DFT results

compound  space group  theory  result
Pd3PtAl4  R3  DFT (r2SCAN)  states at the Fermi level per eV per atom of its element (Pd 4d) 0.12; states at the Fermi level per eV per atom of its element (Pt 5d) 0.17; states at the Fermi level per eV per atom of its element (Al 3p) 0.23
NbFe2Pt9  P4/mmm  DFT (r2SCAN)  mean Bader basin volume (Nb) 11.3 Å³; mean Bader basin volume (Fe) 9.8 Å³; mean Bader basin volume (Pt) 16.6 Å³
SrY2CrN4  Cmcm  hybrid DFT (HSE06)  calculated least direct gap 1.05 eV
BaIn(BF4)F2  P1  hybrid DFT (HSE06)  calculated band gap 4.51 eV